Computed values

| Compound | Case | Theory | Remark | Co 2p3/2 binding energy (referenced to the Fermi level, calibrated to one measured line) [eV] |
|---|---|---|---|---|
| clean Co(0001) | surface Co atom (bonded to 9 Co, and to S of the adsorbate; 0.1 Å above the adsorbate-free surface's top heavy atom; one of 2 alike) beside intact adsorbed H2S, coverage = 1.19/nm2 | r²SCAN ΔSCF on r²SCAN+rVV10 geometries | its calibration, in a metal, may not carry over; at best metastable, as a reacted form is lower; about the mean of a spin-split line | 778.32 |